Compound; Case; Method; Remark; Infrared intensity (per cell, field normal to the surface) [km/mol]
alpha-cristobalite SiO2 (101) surface carrying 4.9 × 10¹⁴ single silanols/cm²; band of the antisymmetric deformation of CH3 bonded to Al (8 modes per cell) at the reacting site after the step O-SiMe3* + Al2Me6 → O-Al2Me5* + SiMe4 (earlier: SiMe3(NMe2) binds at O-H and loses NMe2 as HNMe2), simulation cell of 1.6 nm²; DFT (PBEsol); "not checked against measurements; the product may have lower forms"; 7.8
β-Si3N4(0001) surface terminated with 6.0 NH2 and 6.0 NH per nm²; "band of the C-C stretch of CH3 bonded to C (mixed with the rock of CH3 bonded to C; bend of CH bonded to two C and Ru; one mode per cell) at the reacting site after the step N-H* + Ru(EtCp)(dmpd) → N-Ru(EtCp)* + Hdmpd (dmpd = 2,4-dimethylpentadienyl), simulation cell of 1.5 nm²"; r2SCAN+rVV10; "not checked against measurements; the product may have lower forms"; 0.7
hydroxylated monoclinic HfO2(001), with 7.6 bridging OH per nm²; band of the Mo-O stretch of O bonded to Mo (one mode per cell) at the reacting site before the step O-H* + O-MoO2Cl* → (O)2MoO2* + HCl (earlier: MoO2Cl2 binds at O-H and loses Cl as HCl), 1.1 nm² cell; r2SCAN+rVV10; not checked against measurements; 78
Si(100)-(2×1):H with one H bonded to each Si of every dimer; "band of the bend of CH bonded to two C (mixed with the C-C stretch of CH bonded to two C; bend of CH bonded to two C and Si; the 4th highest in wavenumber of 7 such; one mode per cell) at the reacting site after the step Si-H* + CoCp2 → Si-C5H5* + CoH(C5H5), simulation cell of 1.2 nm²"; rev-vdW-DF2; "not checked against measurements; the product may have lower forms"; 2.3